Calculated properties

DFT (r2SCAN) gives Y$_2$Pt$_4$CuAs$_3$ [P-4m2] an imaginary dielectric function ε$_2$ (interband only) at 0.5 eV of 75, an imaginary dielectric function ε$_2$ (interband only) at 0.75 eV of 39, an imaginary dielectric function ε$_2$ (interband only) at 1 eV of 19, an imaginary dielectric function ε$_2$ (interband only) at 1.25 eV of 17, an imaginary dielectric function ε$_2$ (interband only) at 1.5 eV of 18 and an imaginary dielectric function ε$_2$ (interband only) at 2 eV of 16.

r²SCAN+rVV10 gives LaY$_3$Te$_4$ [Cmmm] an imaginary dielectric function ε$_2$ (interband only) at 0.5 eV of 5.8, an imaginary dielectric function ε$_2$ (interband only) at 0.75 eV of 2.8, an imaginary dielectric function ε$_2$ (interband only) at 1 eV of 2.2, an imaginary dielectric function ε$_2$ (interband only) at 1.25 eV of 2.3, an imaginary dielectric function ε$_2$ (interband only) at 1.5 eV of 2.6 and an imaginary dielectric function ε$_2$ (interband only) at 2 eV of 3.0.

DFT (r2SCAN) gives FeRhAu$_2$ [P4mm] an imaginary dielectric function ε$_2$ (interband only) at 0.5 eV of 72, an imaginary dielectric function ε$_2$ (interband only) at 0.75 eV of 58, an imaginary dielectric function ε$_2$ (interband only) at 1 eV of 52, an imaginary dielectric function ε$_2$ (interband only) at 1.25 eV of 32, an imaginary dielectric function ε$_2$ (interband only) at 1.5 eV of 27 and an imaginary dielectric function ε$_2$ (interband only) at 2 eV of 22.

DFT (r2SCAN) predicts that LaAu$_3$Si$_2$ [C2/m] has an imaginary dielectric function ε$_2$ (interband only) at 3 eV of 12 and an imaginary dielectric function ε$_2$ (interband only) at 5 eV of 8.3.

r²SCAN+rVV10 gives SrRhBi$_2$ [P4/nmm] an imaginary dielectric function ε$_2$ (interband only) at 0.5 eV of 24, an imaginary dielectric function ε$_2$ (interband only) at 0.75 eV of 18, an imaginary dielectric function ε$_2$ (interband only) at 1 eV of 32, an imaginary dielectric function ε$_2$ (interband only) at 1.25 eV of 13, an imaginary dielectric function ε$_2$ (interband only) at 1.5 eV of 11 and an imaginary dielectric function ε$_2$ (interband only) at 2 eV of 13.

DFT (r2SCAN) predicts that ZrNb2Al [Cmcm] has an imaginary dielectric function ε$_2$ (interband only) at 3 eV of 15 and an imaginary dielectric function ε$_2$ (interband only) at 5 eV of 11.

DFT (r2SCAN) gives Pt$_5$In [Cmmm] an imaginary dielectric function ε$_2$ (interband only) at 3 eV of 12 and an imaginary dielectric function ε$_2$ (interband only) at 5 eV of 5.3.

DFT (r2SCAN) predicts that ZrCr$_5$P$_3$ [P2$_1$/m] has an imaginary dielectric function ε$_2$ (interband only) at 3 eV of 15 and an imaginary dielectric function ε$_2$ (interband only) at 5 eV of 9.5.

DFT (r2SCAN) gives Sr$_5$Rh$_2$Bi [I4/mcm] an imaginary dielectric function ε$_2$ (interband only) at 3 eV of 10 and an imaginary dielectric function ε$_2$ (interband only) at 5 eV of 3.6.

DFT (r2SCAN) predicts that HfNbSi [Pnma] has an imaginary dielectric function ε$_2$ (interband only) at 0.5 eV of 52, an imaginary dielectric function ε$_2$ (interband only) at 0.75 eV of 46, an imaginary dielectric function ε$_2$ (interband only) at 1 eV of 35, an imaginary dielectric function ε$_2$ (interband only) at 1.25 eV of 32, an imaginary dielectric function ε$_2$ (interband only) at 1.5 eV of 25 and an imaginary dielectric function ε$_2$ (interband only) at 2 eV of 21.

DFT (r2SCAN) gives Mg$_5$Sn$_2$ [Cmcm] an imaginary dielectric function ε$_2$ (interband only) at 0.5 eV of 46, an imaginary dielectric function ε$_2$ (interband only) at 0.75 eV of 27, an imaginary dielectric function ε$_2$ (interband only) at 1 eV of 27, an imaginary dielectric function ε$_2$ (interband only) at 1.25 eV of 28, an imaginary dielectric function ε$_2$ (interband only) at 1.5 eV of 28 and an imaginary dielectric function ε$_2$ (interband only) at 2 eV of 40.

DFT (r2SCAN) gives CrFeAl [I4mm] an imaginary dielectric function ε$_2$ (interband only) at 0.5 eV of 28, an imaginary dielectric function ε$_2$ (interband only) at 0.75 eV of 25, an imaginary dielectric function ε$_2$ (interband only) at 1 eV of 25, an imaginary dielectric function ε$_2$ (interband only) at 1.25 eV of 26, an imaginary dielectric function ε$_2$ (interband only) at 1.5 eV of 24 and an imaginary dielectric function ε$_2$ (interband only) at 2 eV of 26.

r²SCAN+rVV10 gives AgSb3 [R-3m] an imaginary dielectric function ε$_2$ (interband only) at 0.5 eV of 103, an imaginary dielectric function ε$_2$ (interband only) at 0.75 eV of 71, an imaginary dielectric function ε$_2$ (interband only) at 1 eV of 48, an imaginary dielectric function ε$_2$ (interband only) at 1.25 eV of 40, an imaginary dielectric function ε$_2$ (interband only) at 1.5 eV of 38 and an imaginary dielectric function ε$_2$ (interband only) at 2 eV of 26.

DFT (r2SCAN) predicts that MnCu$_3$ [Pm-3m] has an imaginary dielectric function ε$_2$ (interband only) at 3 eV of 15 and an imaginary dielectric function ε$_2$ (interband only) at 5 eV of 6.0.

DFT (r2SCAN) predicts that Ca5MgIn6 [Immm] has an imaginary dielectric function ε$_2$ (interband only) at 0.5 eV of 78, an imaginary dielectric function ε$_2$ (interband only) at 0.75 eV of 34, an imaginary dielectric function ε$_2$ (interband only) at 1 eV of 32, an imaginary dielectric function ε$_2$ (interband only) at 1.25 eV of 27, an imaginary dielectric function ε$_2$ (interband only) at 1.5 eV of 22 and an imaginary dielectric function ε$_2$ (interband only) at 2 eV of 11.

DFT (r2SCAN) gives Mg3AgIn12 [P4/mmm] an imaginary dielectric function ε$_2$ (interband only) at 3 eV of 4.3 and an imaginary dielectric function ε$_2$ (interband only) at 5 eV of 1.1.

DFT (r2SCAN) gives CaMg$_6$Zn$_6$ [P6/mmm] an imaginary dielectric function ε$_2$ (interband only) at 3 eV of 8.4 and an imaginary dielectric function ε$_2$ (interband only) at 5 eV of 2.0.

DFT (r2SCAN) predicts that Fe$_3$Ir [Fm-3m] has an imaginary dielectric function ε$_2$ (interband only) at 3 eV of 15 and an imaginary dielectric function ε$_2$ (interband only) at 5 eV of 7.1.

DFT (r2SCAN) predicts that Mg6Ag10Zn [P-31m] has an imaginary dielectric function ε$_2$ (interband only) at 3 eV of 3.8 and an imaginary dielectric function ε$_2$ (interband only) at 5 eV of 2.8.

DFT (r2SCAN) predicts that Sc$_5$PTe$_4$ [R-3m] has an imaginary dielectric function ε$_2$ (interband only) at 3 eV of 6.8 and an imaginary dielectric function ε$_2$ (interband only) at 5 eV of 9.1.

DFT (r2SCAN) gives K3Sr(BO3)2 [P-3m1] an imaginary dielectric function ε$_2$ (interband only) at 3 eV of 0.00 and an imaginary dielectric function ε$_2$ (interband only) at 5 eV of 0.07.

DFT (r2SCAN) predicts that CaRh3SnSi [P-6m2] has an imaginary dielectric function ε$_2$ (interband only) at 3 eV of 7.2 and an imaginary dielectric function ε$_2$ (interband only) at 5 eV of 6.2.

DFT (r2SCAN) predicts that VCrSi$_4$ [C2/m] has an imaginary dielectric function ε$_2$ (interband only) at 3 eV of 17 and an imaginary dielectric function ε$_2$ (interband only) at 5 eV of 32.

DFT (r2SCAN) gives Mg$_3$InN [Pm-3m] an imaginary dielectric function ε$_2$ (interband only) at 0.5 eV of 28, an imaginary dielectric function ε$_2$ (interband only) at 0.75 eV of 31, an imaginary dielectric function ε$_2$ (interband only) at 1 eV of 31, an imaginary dielectric function ε$_2$ (interband only) at 1.25 eV of 26, an imaginary dielectric function ε$_2$ (interband only) at 1.5 eV of 21 and an imaginary dielectric function ε$_2$ (interband only) at 2 eV of 8.8.